Task: estimate the HSE06 result for neutral nitrogen in an interstitial position in monoclinic Cu$_8$In$_3$Sn (Cm) (cell size N$_{atoms}$ = 36).
Answer: mean density of states in a window of roughly ±0.4 eV centred on E$_F$ 0.204 states/eV per atom